rev-vdW-DF2 gives BH3 adsorbed on Mo(321) precovered with 10.8 F per nm² (1.11 nm² cell) (remark: this method missed its lab check on clean surfaces; the layer rearranges into a higher form than its reference, and a lower one may exist) a ΔE_ads (negative for stable adsorption) of -1.67 eV and an adsorption energy penalty vs. the clean surface (positive = weaker binding) of 1.21 eV. RPBE//rev-vdW-DF2 gives CO2 on CO-precovered Ir(111) (7.8 CO/nm²) (1.03 nm² cell) (remark: the same calculation in rev-vdW-DF2 missed its lab check on clean surfaces) a ΔE_ads (negative for stable adsorption) of 0.19 eV and an adsorption energy penalty vs. the clean surface (positive = weaker binding) of 0.09 eV. optB88-vdW//rev-vdW-DF2 predicts that HCl adsorbed on Ru(0001) precovered with 9.8 O per nm² (1.02 nm² cell) (remark: the same calculation in rev-vdW-DF2 missed its lab check on clean surfaces) has a ΔE_ads (negative for stable adsorption) of -0.65 eV.